Simulation summary

- TaMoSi in P-62m, (10-10) facet, 6.0 Å film: PET-OMat-S (machine-learned potential) surface energy 2.59 J/m2
- V3PtN in C2/m, (100) facet, 13.2 Å film: DFT-r2SCAN density of states within about 0.2 eV of the Fermi level 0.819 states/eV per atom
- Sr3Al2Sn2 in Immm, (100) surface, 11.1 Å film: r²SCAN+SOC density of states within about 0.2 eV of the Fermi level 0.708 states/eV per atom
- ZrNiB4 in Cmmm, (010) facet, 9.1 Å film: DFT-PBEsol surface energy 2.90 J/m2
- BaGa2Se4 in Cccm, P atom occupying a Se lattice site (P_Se) (site 1 of 2), 1 in 16: DFT-r2SCAN substitution energy 2.36 eV
- MnAg3S4 in I-42m, (100) facet, 8.4 Å film: DFT (LDA) net magnetic moment 0.25 μB/atom
- Ti3Nb2C4 in C2/m: DFT-PBEsol elastic Debye temperature 721.2 K
- Co5RuGe2Si in Amm2: DFT-HSE06 (remark: doubtful: it relaxed to a cell whose proportions differ from the given one's by over 8%) calculated band gap 0.00 eV
- La2Ir4RhGe3 in P-4m2, neutral La-on-Ir antisite defect (La_Ir) (site 3 of 3), 30-atom cell, from the pure elements: DFT-PBEsol formation energy 1.56 eV
- Sc3Cu2 in P4/mmm, (101) facet, 12.6 Å film: DFT-PBEsol density of states within about 0.2 eV of the Fermi level 1.105 states/eV per atom
- ScBiFe2O6 in Amm2, neutral O vacancy (V_O) (next to 1 Fe), 30-atom cell, from the pure elements: DFT-HSE06 (remark: not the ground state) formation energy 3.28 eV
- Fe3Ir in R-3m, Co atom occupying an Ir lattice site (Co_Ir), 1 in 8: DFT-PBEsol density of states within about 0.4 eV of the Fermi level 0.877 states/eV per atom, spin polarisation near the Fermi level -3.19 %, net spin moment of the cell 68.24 μB, largest spin moment on one atom 2.655 μB
- MnHfF6 in Fm-3m: r²SCAN-L largest spin moment on one atom 4.635 μB
- cubic Laves phase LaRh2, Fe atom occupying a Rh lattice site (Fe_Rh), 1 in 16: r²SCAN+rVV10 (remark: doubtful) density of states within about 0.4 eV of the Fermi level 0.580 states/eV per atom
- Pt5Al in P-62m, (10-10) facet, 4.1 Å film: DFT-HSE06 (remark: doubtful: it includes the strain energy of another functional's geometry) surface energy 2.10 J/m2
- Cd2Zn8Se3S5Te2 in C2: Stillinger-Weber (force field) bulk modulus 78 GPa